| Formula | Symmetry | Case | experimental value | Method | Remark | Result |
|---|---|---|---|---|---|---|
| rhombohedral NiPtTe₂ | R3m, #160 | - | - | PBEsol | - | a 3.875 Å; length of lattice vector c 19.20 Å |
| Nb3Mo4 | C2/m | (001) surface, 7.1 Å film | - | LDA | - | vacuum work function 3.37 eV |
| rhombohedral GaInTe₂ | R-3m, #166 | - | - | PBE | - | N(E) within ~0.2 eV of EF 0.450 states/eV per atom; mean Fermi velocity ⟨vF⟩ 8.093 10⁵ m/s |
| η-AuSn4 | Ccce | (001) surface, 13.1 Å film | - | PBE | - | surface formation energy 0.45 J/m² |
| orthorhombic Ni₃Co₃Fe₂ | Pmmm, #47 | - | - | MEAM (force field) | - | B0 204 GPa |
| In4TeSeS2 | Cm | - | - | r²SCAN+rVV10 | - | theoretical band gap Eg 0.87 eV |
| monoclinic TaHfSe₄ | C2/m, #12 | - | - | PBE+D3(BJ) | - | N(E) within ~0.2 eV of EF 0.348 states/eV per atom; GH 32.28 GPa; Young's modulus (Voigt–Reuss–Hill average) 77.26 GPa |
| rhombohedral ScSbSeTe₂ | R3m, #160 | chlorine replacing tellurium (next to 3 Sc), 12.5% Cl substitution | - | PBE+D3(BJ) | - | N(E) within ~0.4 eV of EF 0.269 states/eV per atom |
| rhombohedral NbBiC₂ | R3m, #160 | 2D sheet, 4-layer slab | - | optB88-vdW | - | theoretical band gap Eg 0.00 eV |
| rhombohedral Al₂NP | R-3m, #166 | carbon replacing nitrogen, 1 of 7 replaced | - | PBEsol | - | a 3.130 Å; length of lattice vector c 16.68 Å; average bond length at the dopant site (6 nearest neighbors) 2.111 Å; per-atom volume change ΔV/V0 -0.050 % |
| orthorhombic Pb₄Au | Ccce, #68 | - | - | PBEsol | - | N(E) within ~0.4 eV of EF 0.479 states/eV per atom |
| yellow thallium(I) iodide | - | 2D sheet, layer count 1 | - | r²SCAN+rVV10 | - | cleavage energy Ecl 0.35 J/m² |
| MnAsS₃ | - | 2D sheet | - | HSE06 | not the ground state | highest spin moment of any atom 3.397 μ_B |
| zinc-blende gallium arsenide(110) | F-43m, #216 | thickness t = 8.1 Å | surface energy 0.76 J/m² ((110) face, fracture surface energy) | PBEsol | doubtful: it includes the strain energy of another functional's geometry | surface formation energy 0.71 J/m² |
| HfZrCN | P4/mmm | (110) surface, 9.2 Å film | - | PET-MAD-S 1.6 (machine-learned potential) | - | surface formation energy 1.61 J/m² |
| CdCl2 | P-4m2 | sheet, 4 layers | - | PBE+D3(BJ) | - | electron affinity χ 4.72 eV |
| Mg2Cd | Cmcm | - | - | SevenNet-0 (machine-learned potential) | - | V/N 21.9 A^3/atom |
| hexagonal SnTiO₄ | P6₃mc, #186 | - | - | rigid-ion Morse (force field) | doubtful: the cell and its end members may not have kept one structure | ΔE_mix vs. P63/mmc TiO₂ and P63/mmc SnO₂ -1.504 meV/atom |
| cubic NiNbSi(110) | F-43m, #216 | thickness t = 3.9 Å | - | PBE | - | vacuum work function 4.39 eV |
| GeSiO4 | P21212 | (010) surface, 9.4 Å film | - | HSE06 | - | theoretical smallest direct gap 4.917 eV |
| α-bismuth(III) oxide(010) | - | thickness t = 4.0 Å | - | PBEsol | - | surface formation energy 0.30 J/m² |
| tetragonal Al₆Ni₅Rh | P4/mmm, #123 | - | - | PBE | - | N(E) within ~0.4 eV of EF 0.428 states/eV per atom |
| C40 chromium disilicide(0001) | - | thickness t = 6.3 Å | - | PET-OMAD-S+D3(BJ) (machine-learned potential) | - | surface formation energy 2.83 J/m² |
| trigonal H₂ZnO₂ | P-3m1, #164 | 2D sheet, 2-layer slab | - | r²SCAN+D3(BJ)-ATM | - | ionization potential (IP) 4.01 eV |